Simulation summary

A neutral vacancy on the gallium sublattice in Cu₂MnGaSe₄ [I-42m, tetragonal] (32-atom supercell) was studied in r2SCAN+rVV10, where its density of states within about 0.4 eV of the Fermi level equals 0.469 states/eV per atom, its spin polarisation near the Fermi level equals 52.62 %, its net spin moment of the cell equals 13.01 μB and its largest spin moment on one atom equals 4.231 μB. HfZr₂S₂Te₂Se₂ [Cm, monoclinic] was studied in TM, where its density of states within about 0.4 eV of the Fermi level equals 0.205 states/eV per atom. Within HSE06, Mg substituting for Ru in RuAl6 [Cmcm] (1 in 4) is found to have a density of states within about 0.4 eV of the Fermi level of 0.316 states/eV per atom. Within PBEsol, SrAgCu₂Sb₂ [P-3m1, trigonal] is found to have a density of states within about 0.4 eV of the Fermi level of 0.398 states/eV per atom. Ni8SnAs2 [P-1] was studied in WC, where its density of states within about 0.4 eV of the Fermi level equals 0.765 states/eV per atom. GdRu3B2 [P6/mmm] was studied in PBEsol, where its density of states within about 0.4 eV of the Fermi level equals 0.695 states/eV per atom, its spin polarisation near the Fermi level equals 5.25 % and its largest spin moment on one atom equals 7.010 μB. ScCu₉Ga₂ [C2/m, monoclinic] was studied in BLYP, where its density of states within about 0.4 eV of the Fermi level equals 0.464 states/eV per atom. A neutral Al vacancy in Sr2FeAlO6 [P4/mmm] (40-atom cell) was studied in HSE06, where its density of states within about 0.4 eV of the Fermi level equals 0.173 states/eV per atom, its spin polarisation near the Fermi level equals 21.89 % and its largest spin moment on one atom equals 3.051 μB. Within r2SCAN, P substituting for Si in Sc2SiTe [R-3m] (1 in 7) is found to have a density of states within about 0.4 eV of the Fermi level of 0.203 states/eV per atom. A gold atom occupying a silver lattice site in AgIn [P6/mmm, hexagonal] (1 of 18 replaced) was studied in r2SCAN+SOC, where its density of states within about 0.4 eV of the Fermi level equals 0.341 states/eV per atom. Pt₃S₂O₂ [P4₂32, cubic] was studied in r2SCAN (remark: doubtful), where its density of states within about 0.4 eV of the Fermi level equals 0.783 states/eV per atom. Ag₄Al₃ [I4mm, tetragonal] was studied in r2SCAN, where its density of states within about 0.4 eV of the Fermi level equals 0.319 states/eV per atom.